First-principles data

r2SCAN ΔSCF on r2SCAN+rVV10 geometries gives a surface Hf atom (bonded to 5 O, and to O of the adsorbate; 1.1 Å below the adsorbate-free surface's top heavy atom) beside intact adsorbed CF3COOH on clean (-111) face of HfO2 in the monoclinic phase (adsorbate coverage of 0.76 per nm²) (remark: its lab check passed, but had no case like this; at best metastable, as a reacted form is lower; a bond of the surface opens; less sure for a transition metal in a compound) a core-level Hf 4f7/2 binding-energy shift (relative to the substrate's own line) of -0.04 eV, an initial-state part of the Hf 4f7/2 shift (relative to the substrate's own line) of -0.21 eV and a final-state (screening) part of the Hf 4f7/2 shift (relative to the substrate's own line) of 0.17 eV.